Computed values

Within HSE06, WMoSi4 (P4/mmm) is found to have a density of electronic states g(E) within roughly 0.2 eV on either side of the Fermi level of 0.051 states/eV per atom.
Within HSE06, MgTaPt2 (Pmm2) is found to have a density of electronic states g(E) within roughly 0.2 eV on either side of the Fermi level of 0.456 states/eV per atom and a ⟨vF⟩ of 5.586 10⁵ m/s.
Within r2SCAN, In3BN2P2 (P-4m2) is found to have a density of electronic states g(E) within roughly 0.2 eV on either side of the Fermi level of 0.096 states/eV per atom.
Within PBEsol+D3(BJ), BaAg5 (F-43m) is found to have a density of electronic states g(E) within roughly 0.2 eV on either side of the Fermi level of 0.635 states/eV per atom.